Simulation summary

formula & space group & case & theory & remark & result \\
\hline
AlCu & #12 & Cu-rich by 0.2 at.%, β = 125° & RPBE + transition-state theory with r2SCAN vibrations & the same calculation in r2SCAN missed its lab check on diffusion in compounds; leaves out a mechanism that could be faster; a lower path may exist & Arrhenius activation energy at 300 °C of the net-transport (not tracer) diffusivity of Al (along b) 1.35 eV; log10 of the net-transport (not tracer) diffusivity of Al in cm²/s at 100 °C (along b) -20.3; log10 of the net-transport (not tracer) diffusivity of Al in cm²/s at 300 °C (along b) -14.1; log10 of the net-transport (not tracer) diffusivity of Al in cm²/s at 400 °C (along b) -12.3 \\
Al$_3$Y & #194 & stoichiometric composition & r2SCAN + transition-state theory with r2SCAN vibrations & this method missed its lab check on diffusion in compounds; a lower path may exist & Arrhenius activation energy at 300 °C of the net-transport (not tracer) diffusivity of Al (in the basal plane) 3.48 eV; log10 of the net-transport (not tracer) diffusivity of Al in cm²/s at 100 °C (in the basal plane) -46.0; log10 of the net-transport (not tracer) diffusivity of Al in cm²/s at 300 °C (in the basal plane) -29.6; log10 of the net-transport (not tracer) diffusivity of Al in cm²/s at 400 °C (in the basal plane) -25.1; prefactor of the net-transport (not tracer) diffusivity of Al (in the basal plane) 10 cm²/s; activation volume of the net-transport (not tracer) diffusivity of Al (in the basal plane) 0.48 atomic volumes \\
Al$_3$Ru$_2$ & #139 & stoichiometric composition & PBEsol + transition-state theory with r2SCAN vibrations & the same calculation in r2SCAN missed its lab check on diffusion in compounds; uses lower magnetic states in which it wasn't relaxed; a lower path may exist & Arrhenius activation energy at 300 °C of the net-transport (not tracer) diffusivity of Al (in the basal plane) 3.05 eV; log10 of the net-transport (not tracer) diffusivity of Al in cm²/s at 100 °C (in the basal plane) -42.6; log10 of the net-transport (not tracer) diffusivity of Al in cm²/s at 300 °C (in the basal plane) -28.2; log10 of the net-transport (not tracer) diffusivity of Al in cm²/s at 400 °C (in the basal plane) -24.3 \\
Cu2Al3 & P-3m1 & 0.2 at.% excess Cu & r2SCAN + transition-state theory with r2SCAN vibrations & this method missed its lab check on diffusion in compounds; a lower path may exist & Arrhenius activation energy at 300 °C of the net-transport (not tracer) diffusivity of Al (along c) 1.23 eV; log10 of the net-transport (not tracer) diffusivity of Al in cm²/s at 100 °C (along c) -18.8; log10 of the net-transport (not tracer) diffusivity of Al in cm²/s at 300 °C (along c) -13.1; log10 of the net-transport (not tracer) diffusivity of Al in cm²/s at 400 °C (along c) -11.5; prefactor of the net-transport (not tracer) diffusivity of Al (along c) 0.005 cm²/s; activation volume of the net-transport (not tracer) diffusivity of Al (along c) 0.85 atomic volumes \\